{"formula": "L12 Ni3Ge", "sg": "Pm-3m, No. 221", "xc": "SCAN", "Fermi-surface average of vF [10⁵ m/s]": 1.686}
{"formula": "PtCoOSe", "sg": "R3m, No. 160", "case": "[1-100] axis strained by +2.25%, remaining dimensions unchanged", "xc": "optB88-vdW", "Fermi-surface average of vF [10⁵ m/s]": 3.160, "energy relative to the unstrained structure [meV per atom]": 3.398, "uniaxial stress (+ tensile, − compressive) [GPa]": 3.609}
{"formula": "B2 TiFe", "xc": "PBEsol", "Fermi-surface average of vF [10⁵ m/s]": 4.219}
{"formula": "Cd3Ti", "sg": "Fm-3m, No. 225", "case": "under 8 GPa", "xc": "optB88-vdW", "Fermi-surface average of vF [10⁵ m/s]": 2.858}
{"formula": "PbSiCO", "sg": "P3m1, No. 156", "xc": "PBEsol", "remark": "doubtful", "Fermi-surface average of vF [10⁵ m/s]": 2.091}
{"formula": "Mn2SSe", "sg": "P-6m2", "xc": "PBEsol", "Fermi-surface average of vF [10⁵ m/s]": 2.951, "maximum spin magnetic moment on a single atom [Bohr magnetons]": 3.633}
{"formula": "L11 NiCu", "sg": "R-3m", "xc": "r²SCAN", "Fermi-surface average of vF [10⁵ m/s]": 4.019, "maximum spin magnetic moment on a single atom [Bohr magnetons]": 0.533}
{"formula": "HfN", "sg": "P63/mmc", "xc": "PBEsol", "remark": "doubtful", "Fermi-surface average of vF [10⁵ m/s]": 5.116}
{"formula": "PdPtBiI", "sg": "P3m1", "xc": "r²SCAN", "remark": "doubtful", "Fermi-surface average of vF [10⁵ m/s]": 5.152}
{"formula": "KAlTe2", "sg": "P3m1", "case": "on the lattice of AgAlTe2", "xc": "BLYP", "Fermi-surface average of vF [10⁵ m/s]": 1.596}
{"formula": "Cd2SSe", "sg": "R-3m", "xc": "LDA", "Fermi-surface average of vF [10⁵ m/s]": 3.907}
{"formula": "Cd2PtZn", "sg": "P4/mmm", "case": "-3.6% biaxial strain in the (001) plane", "xc": "PBEsol", "remark": "doubtful", "Fermi-surface average of vF [10⁵ m/s]": 9.465, "energy relative to the unstrained structure [meV per atom]": 16.58}
{"formula": "Ti2SiGe", "sg": "P-6m2, No. 187", "case": "(11-20) plane strained biaxially by +2%", "xc": "PBEsol", "Fermi-surface average of vF [10⁵ m/s]": 2.762, "energy relative to the unstrained structure [meV per atom]": 4.733, "direction-averaged in-plane stress σip (positive for tension) [GPa]": 2.499}
{"formula": "CdSe", "sg": "Fm-3m", "experiment": "CdSe (P63mc): shear modulus = 15.3 GPa, Young's modulus = 41 GPa (polycrystal, 298 K)", "xc": "LDA", "Fermi-surface average of vF [10⁵ m/s]": 4.565, "GH [GPa]": 36.21, "E_VRH [GPa]": 95.51, "energy relative to the P3221 phase [meV per atom]": 2.14}
{"formula": "CoSi", "sg": "P63/mmc, No. 194", "xc": "RPBE", "remark": "doubtful", "Fermi-surface average of vF [10⁵ m/s]": 3.453}
{"formula": "Cu3Au-type NaPb3", "xc": "LDA", "remark": "doubtful", "Fermi-surface average of vF [10⁵ m/s]": 6.052}
{"formula": "Nb3Sn", "sg": "Pm-3m", "xc": "PW91", "remark": "doubtful", "Fermi-surface average of vF [10⁵ m/s]": 2.940}
{"formula": "In2NAs", "sg": "P3m1", "xc": "vdW-DF", "remark": "doubtful", "Fermi-surface average of vF [10⁵ m/s]": 3.180}
{"formula": "Sn", "sg": "Pm-3m, No. 221", "xc": "r2SCAN+D3(BJ)", "Fermi-surface average of vF [10⁵ m/s]": 13.75}
{"formula": "HfWSiC", "sg": "Pmmm", "xc": "r²SCAN", "remark": "doubtful", "Fermi-surface average of vF [10⁵ m/s]": 5.314}
{"formula": "HfTiN2", "sg": "P-6m2, No. 187", "case": "(11-20) plane strained biaxially by -1%", "xc": "PBEsol", "remark": "doubtful", "Fermi-surface average of vF [10⁵ m/s]": 4.304}
{"formula": "PbSiCSn", "sg": "Pmm2, No. 25", "case": "fixed GeSiCSn cell", "xc": "r²SCAN", "remark": "doubtful", "Fermi-surface average of vF [10⁵ m/s]": 9.214}
{"formula": "MoAl", "sg": "Cmmm, No. 65", "case": "+1.5% axial strain in the [100] direction", "xc": "r²SCAN", "remark": "doubtful", "Fermi-surface average of vF [10⁵ m/s]": 6.395, "energy relative to the unstrained structure [meV per atom]": 2.122}
{"formula": "HfC", "sg": "P63/mmc, No. 194", "case": "fixed HfN cell", "xc": "PBEsol", "remark": "doubtful", "Fermi-surface average of vF [10⁵ m/s]": 4.681}
{"formula": "CsCl-type CoAl", "xc": "r²SCAN", "remark": "doubtful", "Fermi-surface average of vF [10⁵ m/s]": 3.442}
{"formula": "TiMoN2", "sg": "P4/mmm", "case": "on the lattice of TiNbN2", "xc": "PBEsol", "remark": "doubtful", "Fermi-surface average of vF [10⁵ m/s]": 5.182}
{"formula": "4H-Ag", "sg": "P63/mmc, No. 194", "case": "under +3% shear between [0001] and [11-20]", "xc": "PBE+D3(BJ)", "Fermi-surface average of vF [10⁵ m/s]": 13.27}
{"formula": "GePb3", "sg": "P-4m2, No. 115", "case": "under 2 GPa", "xc": "PBEsol", "remark": "doubtful", "Fermi-surface average of vF [10⁵ m/s]": 6.225}
{"formula": "TaNbAsP", "sg": "Imm2, No. 44", "case": "under 7.5 GPa", "xc": "LDA", "remark": "doubtful", "Fermi-surface average of vF [10⁵ m/s]": 3.349}
{"formula": "hcp Pd", "sg": "P63/mmc", "xc": "r²SCAN", "remark": "doubtful", "Fermi-surface average of vF [10⁵ m/s]": 2.391}
{"formula": "L21 Ru2FeSi", "case": "fixed Ru2GeSi cell", "experiment": "unstrained Ru2FeSi (Heusler, L21/B2, Fm-3m): ordered moment = 3.7 μB (for Fe, 4.2 K)", "xc": "r²SCAN", "Fermi-surface average of vF [10⁵ m/s]": 4.089, "near-EF spin polarization [%]": 69.54, "maximum spin magnetic moment on a single atom [Bohr magnetons]": 3.218}
{"formula": "FePt2Ni", "sg": "P4/mmm, No. 123", "case": "(110) plane strained biaxially by +1%", "xc": "PBE", "remark": "doubtful", "Fermi-surface average of vF [10⁵ m/s]": 3.202}